- amorphous InGaZnO4 of low density (4.75 g/cm³), O atom (bonded to 4 Zn; 3.56 Å from the defect) at interstitial H (charge -1; as a hydroxyl; nearest metals Zn at 2.6 Å, Zn at 2.6 Å, In at 2.7 Å, Ga at 2.8 Å and Ga at 3.1 Å): LAK on r2SCAN geometries (remark: such values missed their lab check; a learned potential made the glass; metals trap two of the electrons, and in HSE06 such forms are almost never as stable as charge +1) ¹⁷O quadrupole coupling constant (C_Q) -1.68 MHz
- hexagonal La2O3, cobalt dopant on a lanthanum site, charge-state-specific ground-state geometry: DFT-r2SCAN (remark: the supercell may bias an open shell's anisotropy; not checked against measurements) dΔE_f/dε for (001) in-plane biaxial strain (positive in tension), q = -2, ε_F = 0 at the VBM -133 meV/%, strain derivative of the defect formation energy for uniaxial stress along [100] (tensile strain positive), charge state -2, E_F at the VBM, minimum over defect orientations -30 meV/%, strain coefficient of the formation energy (tension positive) for uniaxial loading along [100] with free lateral relaxation, most positive over orientations, charge -2, Fermi level at E_V -20 meV/%
- gaseous TiF2, name: titanium difluoride: ωB97M-V without VV10//ωB97X-D3(BJ) (remark: not checked against measurements) mean static electronic polarisability 7.92 Å³
- oxygen vacancy in amorphous In–Ga–Zn–O (In:Ga:Zn = 4:2:3), E_F at the CBM, referenced to ½O2: DFT-HSE06 (remark: a learned potential made the glass; not checked against measurements) inter-sample standard deviation of the lowest formation energy plus the long-range migration barrier, charge state +2 0.19 eV
- SiH3CH2CHCH2 adspecies on the Si-terminated (011) surface of PtSi (cell axes b < a < c): rev-vdW-DF2 (remark: this method missed its lab check on binding energies) harmonic Gibbs free energy of adsorption at 10 Pa and 200 °C -0.29 eV, harmonic Gibbs free energy of adsorption at 10 Pa and 300 °C 0.00 eV, harmonic Gibbs free energy of adsorption at 10 Pa and 400 °C 0.28 eV
- Si4O5N2 on Si(001), interstitial H (charge -1; 1.4 Å into the Si from the interface; nearest its centre are H at 0.0 Å, Si at 1.6 Å and O at 2.3 Å) in a stack: PBEsol on HSE06 geometries (remark: atoms' shifts narrowly missed their lab check; one small model of the interface) defect-induced chemical shift of the silicon 2p binding energy (initial state, one atom, higher-valued of 2 environments at 2.7 Å from the defect centre) -0.55 eV, defect-induced Si 2p BE shift in the initial-state approximation (one atom, 2.8 Å from the defect center) -0.32 eV, defect-induced Si 2p BE shift in the initial-state approximation (one atom, 2.9 Å from the defect center) -0.44 eV, defect-induced Si 2p BE shift in the initial-state approximation (one atom, 3.0 Å from the defect center) -0.31 eV, defect-induced O 1s BE shift in the initial-state approximation (one atom, 3.3 Å from the defect center) -0.96 eV, defect-induced Si 2p BE shift in the initial-state approximation (one atom, 3.3 Å from the defect center) -0.29 eV
- gaseous SnO, name: tin monoxide: ωB97M-V//ωB97X-D3(BJ) (remark: not checked against measurements; unsure, as CCSD(T) disagrees) vertical ionisation energy (VIE) 9.83 eV, adiabatic ionization energy 9.44 eV
- gas-phase dissociation Ir(CO)(CNMe) → Ir(CNMe) + CO, CNMe: methyl isocyanide: CCSD(T)//ωB97X-D3(BJ) (remark: not checked against measurements) 0 K bond dissociation energy 2.22 eV
- isolated He⁰–W⁰ atom pair, energetically most favorable electronic state identified: scalar-relativistic r2SCAN HOMO energy at 2.4 Å -4.06 eV, HOMO energy at 2.6 Å -4.14 eV, HOMO energy at 2.8 Å -4.20 eV, HOMO energy at 3 Å -4.24 eV
- monoclinic HfO2 in #14, complex formed by a tin dopant on a hafnium site and a vacancy on the oxygen sublattice, charge +1, spin 1/2, on the O site with 3 Hf at a mean 2.08 Å, about C1 symmetry, nucleus: O with 2 Hf at 2.01 to 2.07 Å and 1 Sn at 2.17 Å, 2.17 Å from the atom with the most spin: r2SCAN on HSE06 geometries (remark: this charge is never the stable one) ¹⁷O quadrupole coupling constant -2.51 MHz, N↑ − N↓ in the atom's Voronoi cell 0.116 electrons
- SnS-type phase of monolayer SnS, +4% isotropic in-plane strain, all dipoles reversed in unison, cell fixed along the path: r2SCAN+rVV10 (remark: not checked against measurements) energy barrier ΔE for ferroelectric switching 155.55 meV per 4-atom cell
- amorphous TiO2 with 4.1 OH/nm², reaction O-H* + Ru(dmpd)2 → O-Ru(dmpd)* + Hdmpd (Ru(dmpd)2 = bis(2,4-dimethylpentadienyl)ruthenium), in-plane cell area 1.46 nm²: optB88-vdW//r2SCAN+rVV10 (remark: not checked against measurements; one patch of a glass that a learned potential made) energy change of reaction from isolated reactants to adsorbed products -1.72 eV, ΔE_rxn (separated reactants → separated products) 0.23 eV, E_des of the gaseous product 1.96 eV
- Ca-substituted perovskite SrTiO3 (4 Ca on Sr sites per 8 formula units), one quasi-random cell, (001) film at +2% biaxial strain, space group Pm, pseudocubic axes a ≤ b, single domain at 0 K and fixed strain: DFT-PBEsol (remark: the same calculation in r2SCAN+rVV10 missed its lab check; the perovskite cell's tilts and polarity may come from its cation order; for one orientation of the dopants; the cell is polar, so this may be a frozen ferroelectric's response; omits the quantum motion that keeps real SrTiO3 non-polar) lowest principal value of the static dielectric constant κ 29.1, median eigenvalue of the static permittivity tensor ε_s 64.0, maximum static dielectric eigenvalue ε_max 73.1
- beta-Ga2O3, silver dopant on a gallium site, on Ga bonded to 6 O at 2.00 Å on average, magnetization 1 μB per cell at charge +1 and 2 μB per cell at charge 0: DFT-HSE06 ΔQ (+1/0) 1.81 amu^½ Å, maximum displacement of any atom between the q = +1 and q = 0 geometries 0.14 Å
- gas-phase ion-pair formation e⁻ + GeMe4 → GeMe3⁺ + CH3⁻ + e⁻: CCSD(T)//ωB97X-D3(BJ) (remark: not checked against measurements) thermodynamic threshold energy at 0 K 9.75 eV
- tetragonal (P42/nmc) Hf0.5Zr0.5O2 with Er on 18.8% of the cation sites and compensating vacancies on 4.69% of the O sites, stress-free, one quasi-random Hf13Zr13Er6O61 cell: r2SCAN+rVV10 (remark: the tetragonal cell is distorted, and is tetragonal only on average; nearer to cubic than to tetragonal) Z*(Er), mean 3.94 e, Z*(Hf), mean 5.24 e, Z*(Zr), mean 5.34 e, Z*(O), mean -2.64 e